crystal & case & method & remark & Pb–O nearest-neighbour bond length for charge +1 [Å] & off-centre displacement of the Pb atom at charge +1 [Å] \\
\hline
tetragonal perovskite BaTiO3 & Pb on the Ti site & r2SCAN & the perfect host is probably unstable at 0 K; this charge state isn't settled & 2.11 & 0.09 \\